Simulation summary

Task: estimate the transition-state theory on optB88-vdW//r2SCAN+rVV10 result for the reaction O-H* + Hf(NO3)4 → O-Hf(NO3)3* + HNO3 at a full inhibitor layer of bis(dimethylamino)dimethylsilane (bound by SiMe2(NMe2)2 + H* → SiC4H12N* + C2H7N; 2.1 per nm²) on amorphous SiO₂ with 4.1 OH/nm² (1.45 nm² supercell, gas pressure 10 Pa) (remark: not checked against measurements; from a constrained structure, not a true saddle; one patch of a glass that a learned potential made; the slab has a lower form; with estimated vibrations).
Answer: activation energy for reaction out of the adsorbed state from the Arrhenius equation at 250 °C 0.79 eV, log10 k_fwd (k_fwd in s⁻¹, adsorbed reactant) at 250 °C 3.9 and log10 of the probability of reaction per gas-surface collision at 250 °C -7.6

Task: estimate the transition-state theory on ωB97M-V//r2SCAN+rVV10 result for the reaction O-H* + HfCl4 → O-HfCl3* + HCl at a full inhibitor layer of aniline (bound by aniline + OH* → C6H6N* + H2O; 4.2 per nm²), less one molecule per cell, on amorphous HfO2 with 6.7 OH per nm² (1.19 nm² cell, gas at 10 Pa) (remark: not checked against measurements; from a constrained structure, not a true saddle; one patch of a glass that a learned potential made; the top may be a constrained point on the way into the layer; with estimated vibrations).
Answer: activation energy for reaction out of the adsorbed state from the Arrhenius equation at 250 °C 0.45 eV, log10 k_fwd (k_fwd in s⁻¹, adsorbed reactant) at 250 °C 9.1 and log10 of the probability of reaction per gas-surface collision at 250 °C -0.6

Task: estimate the transition-state theory on rev-vdW-DF2//r2SCAN+rVV10 result for the reaction Hf(NEtMe)4 → C12H31HfN4* + H* (by C-H scission; Hf(NEtMe)4 = tetrakis(ethylmethylamido)hafnium) at a full inhibitor layer of bis(dimethylamino)dimethylsilane (bound by SiMe2(NMe2)2 → SiC6H17N2* + ½ H2; 1.9 per nm²) on clean Ru(0001) (1.57 nm² supercell, gas pressure 10 Pa) (remark: not checked against measurements; the inhibitors move aside, over an unknown barrier; with estimated vibrations).
Answer: activation energy for reaction out of the adsorbed state from the Arrhenius equation at 250 °C 1.13 eV, log10 k_fwd (k_fwd in s⁻¹, adsorbed reactant) at 250 °C -1.2, log10 kr (reverse reaction, kr in s⁻¹) at 250 °C 6.1 and log10 of the probability of reaction per gas-surface collision at 250 °C -16.1

Task: estimate the transition-state theory on optB88-vdW//r2SCAN+rVV10 result for the reaction Mo(cht)(CO)3 → C10H7MoO3* + H* (by C-H scission; Mo(cht)(CO)3 = tricarbonyl(cycloheptatriene)molybdenum) at a full inhibitor layer of bis(dimethylamino)dimethylsilane (bound by SiMe2(NMe2)2 → SiC4H12N* + C2H6N*; 1.3 per nm²) on clean W(110) (1.48 nm² supercell, gas pressure 10 Pa) (remark: not checked against measurements; from a constrained structure, not a true saddle; the inhibitors move aside, over an unknown barrier; the top may be a constrained point on the way into the layer; with estimated vibrations).
Answer: activation energy for reaction out of the adsorbed state from the Arrhenius equation at 250 °C 1.36 eV, log10 k_fwd (k_fwd in s⁻¹, adsorbed reactant) at 250 °C -4.2, log10 kr (reverse reaction, kr in s⁻¹) at 250 °C -1.6 and log10 of the probability of reaction per gas-surface collision at 250 °C -16.2

Task: estimate the transition-state theory on optB88-vdW//r2SCAN+rVV10 result for the reaction [C4H10O3Si]H* + Ru(EtCp)2 → [C4H10O3Si]Ru(EtCp)* + EtCpH (Ru(EtCp)2 = bis(ethylcyclopentadienyl)ruthenium) at a full inhibitor layer of butyltrihydroxysilane (bound by Si(nBu)(OH)3 + NH2* → SiC4H11O3* + NH3; 3.4 per nm²) on a-Si₃N₄ slab terminated by NH₂ (4.3 nm⁻²) and NH (4.3 nm⁻²) (1.16 nm² supercell, gas pressure 10 Pa) (remark: not checked against measurements; its edge-sharing tetrahedra may be unusually reactive; one patch of a glass that a learned potential made; the slab has a lower form; with estimated vibrations).
Answer: activation energy for reaction out of the adsorbed state from the Arrhenius equation at 250 °C 2.91 eV, log10 k_fwd (k_fwd in s⁻¹, adsorbed reactant) at 250 °C -15.1, log10 kr (reverse reaction, kr in s⁻¹) at 250 °C 6.3, Arrhenius activation energy for desorption of the gaseous product at 250 °C 0.82 eV, log10 of the rate coefficient for desorption of the gaseous product in s⁻¹ at 250 °C 7.9 and log10 of the probability of reaction per gas-surface collision at 250 °C -22.5